First-principles data

Formula & Space group & System & Method & Remark & Result \\
\hline
TaRhCuPt$_3$ & R3m, No. 160 & - & GGA-PBEsol & - & formation enthalpy -0.22 eV atom⁻¹ \\
LiTaO$_2$ & P6$_3$/mmc, No. 194 & - & MACE-MPA-0 (machine-learned potential) & - & formation enthalpy -2.42 eV atom⁻¹ \\
Ca$_2$Pd$_2$Ga & Fdd2, No. 43 & - & HSE & doubtful: it includes the strain energy of another functional's geometry & formation enthalpy -0.85 eV atom⁻¹ \\
Co$_4$Al$_4$GaGe & P$\bar{3}$m1, No. 164 & (2,2) superlattice & r²SCAN & - & volume 13.3 A^3/atom \\